r2SCAN meta-GGA predicts that interstitial B at the Si-terminated CoSi₂(111)–Ta-terminated WC-type TaN(0001) coincidence boundary (one impurity atom per 0.86 nm², near-coincidence match of 7:12 surface cells, in-plane rotation 10.9°, misfit accommodated by straining TaN -2.2% and -2.2%) (remark: not checked against measurements; an idealized interface, with no sites tried inside the TaN; it's nearly two separate defects in one place; on the faces it's nearly two separate defects; the conductor would break within itself first) has a free-surface segregation energy from its most stable form, which pushes one Co off its site into an interstice, in bulk CoSi2 (negative if bound) (solute on the TaN fracture surface) of -0.63 eV.

r2SCAN meta-GGA predicts that interstitial carbon at the (310)[001] Σ5 symmetric tilt grain boundary of fluorite CoSi₂ (solute coverage of one atom per 0.89 nm²) (remark: not checked against measurements; it's nearly two separate defects in one place; may depend strongly on the coverage; the host has moments that may be an artifact; the fracture surfaces are metastable) has a free-surface segregation energy from its most stable form, which pushes one Co off its site into an interstice, in bulk CoSi2 (negative if bound) (solute at its most stable site on either fracture surface) of -1.97 eV.